When F6 K1 Mn2 Rb1 (space group Fm-3m, #225) is calculated with GGA-PBE (remark: not the ground state; doubtful), the Θ_D (elastic) is 360.8 K.
When Ge1 Hf1 N8 Si4 (space group I-4, #82) is calculated with PET-MAD-S 1.6 (machine-learned potential), the Θ_D (elastic) is 619.8 K.